NaInF4 (R-3m) | B3LYP | calculated E_g (direct) 6.893 eV
ScGaAl2O6 (R3), (0001)-plane biaxial strain: +4.5% | HSEsol | calculated E_g (direct) 4.825 eV
KSr2AsI2 (P-6m2) | DFT-PBEsol | calculated E_g (direct) 0.976 eV
KBiHf2O6 (P4/mmm) | HSE06@PBE | calculated E_g (direct) 4.314 eV
ordered Hg0.2Zn0.8Se0.8Te0.2 (Imm2), (001)-plane biaxial strain: -1.2% | DFT-HSE06 | calculated E_g (direct) 1.286 eV
rutile titanium dioxide (P42/mnm) | revPBE | calculated E_g (direct) 1.908 eV [experimental value: smallest direct gap 3.2 eV (rutile)]
Ge2SiN4 (Cc), (001)-plane biaxial strain: -1.5% | PBE0@PBE | calculated E_g (direct) 5.159 eV
In2GaAlO6 (R3) | HSE06@PBE | calculated E_g (direct) 3.915 eV